Simulation summary

InGaZnO₄ (amorphous, low density, 4.75 g/cm³), O atom (neighbours Zn at 1.84 Å (which has 3 O), Zn at 1.85 Å (4 O), Zn at 1.96 Å (4 O)), quenched, defect-free, sample ID 6, 1 eV broadening applied, energy calibrant: measured ZnO peak / r²SCAN with a full core hole (remark: not checked against measurements; a learned potential made the glass) / peak cross-section of the O K-edge absorption (1st of 2 peaks) 0.90 Mb / peak cross-section of the O K-edge absorption (2nd of 2 peaks) 0.66 Mb